DFT results

bare Ru(0001) slab, reaction [C2H3O2]* + CoCp(CO)2 → [C2H3O2]Co(C5H5)(CO)* + CO (CoCp(CO)2 = dicarbonyl(cyclopentadienyl)cobalt) at a full inhibitor layer of acetic acid (bound by AcOH → C2H3O2* + ½ H2; 7.6 per nm²), less one molecule per cell,, 1.57 nm² surface unit cell, gas-phase pressure of 10 Pa; transition-state theory on r2SCAN+rVV10 (remark: not checked against measurements; its electronic state is in doubt; with estimated vibrations); log10 A (s⁻¹), reaction from the adsorbed state, 250 °C 11.6
bare W(110) slab, reaction WF6 → WF5* + F* at a full inhibitor layer of bis(dimethylamino)dimethylsilane (bound by SiMe2(NMe2)2 → SiC4H12N* + C2H6N*; 1.3 per nm²), 1.48 nm² surface unit cell, gas-phase pressure of 10 Pa; transition-state theory on r2SCAN+rVV10 (remark: not checked against measurements; from a constrained structure, not a true saddle; the inhibitors move aside, over an unknown barrier; the top may be a constrained point on the way into the layer; with estimated vibrations); log10 A (s⁻¹), reaction from the adsorbed state, 400 °C 14.4; log10 of the rate constant from the adsorbed state in s⁻¹ at 400 °C 2.1
hydroxylated (-111) surface of monoclinic ZrO2, with 4.5 bridging OH groups per nm², reaction MoO2(acac)2 → MoO2(acac)* + acac* (MoO2(acac)2 = bis(acetylacetonato)dioxomolybdenum), 1.33 nm² surface unit cell, gas-phase pressure of 10 Pa; transition-state theory on HSE06-D3(BJ)//r2SCAN+rVV10 (remark: r2SCAN+rVV10 missed its lab check on sticking probabilities; a lower path may exist; includes a rearrangement of the surface; the saddle may be that of another motion; with estimated vibrations); log10 of the rate constant from the adsorbed state in s⁻¹ at 250 °C 6.2
amorphous SiO2 film surface with an areal OH density of 4.1/nm², reaction O-[C3H9Si]* + SiH2I2 → O-SiH2I* + [C3H9Si]I at a full inhibitor layer of (dimethylamino)trimethylsilane (bound by SiMe3(NMe2) + H* → SiC3H9* + C2H7N; 2.8 per nm²), less one molecule per cell,, lateral cell area: 1.45 nm²; r2SCAN+rVV10 (remark: one patch of a glass that a learned potential made; the slab has a lower form); atoms-in-molecules (AIM) charge of the reacting O atom at the transition state -1.67 e; atoms-in-molecules (AIM) charge of the reacting I atom at the transition state -0.50 e